Simulation summary

1. rock-salt LaSb (Fm-3m), at 1 GPa: LDA (VWN) (remark: doubtful) DOS within ~0.2 eV of EF 0.143 states/eV per atom
2. CuO4Y2 (I4/mmm), on the lattice of Y2AgO4: GGA-PBEsol ⟨dNN⟩ 2.158 Å, average of the 4 shortest interatomic distances from the Cu site 1.998 Å
3. CoMnNiPt (Pmmm): vdW-DF-C09 (remark: doubtful: it includes the strain energy of another functional's geometry) formation energy -0.10 eV/atom
4. ScTaO4 (scandium tantalate) (P21/c): r²SCAN hole conductivity effective mass (directional harmonic mean) 2.519 mₑ